DFT results

Formula; Symmetry; Functional; Hyperbolic bandwidth [eV]; avg. Im ε_inter for λ from 800 to 2500 nm
niobium germanide (Nb₂Ge); I4/mmm, No. 139; r2SCAN; 0.00; 43
CaCu5-type Cu₅Sr; -; r2SCAN; 0.00; 29
intermetallic MgTiPd₂Ga₂; P-3m1, No. 164; r2SCAN; 0.00; 19
Mg2Ag8Al; Immm; r2SCAN; 0.00; 60
intermetallic LaY₂Cu₂; P4/mbm, No. 127; r2SCAN; 0.00; 44
intermetallic Mg₂Pd₃Cu; P-3m1, No. 164; r2SCAN; 0.00; 37
Mg3Cu8Ga; R3m; r2SCAN; 0.00; 34
SrAuSn4; Cmcm; r2SCAN; 0.00; 40
intermetallic CaMgPt; P-62m, No. 189; r2SCAN; 0.00; 33
yttrium palladium zinc germanide (Y₂Pd₃ZnGe₄); P-4m2, No. 115; r2SCAN; 0.00; 32
La4B4Cl5; C2/m; r2SCAN; 1.03; 3.0
PdAu2Zn3; P4/mmm; r2SCAN; 0.00; 25